r2SCAN+rVV10 run on CsRbEu2Bi2 intermetallic [P4mm] finished: m_n* parallel to the (001) plane = 0.63 m_0, c-axis electron effective mass = 0.50 m_0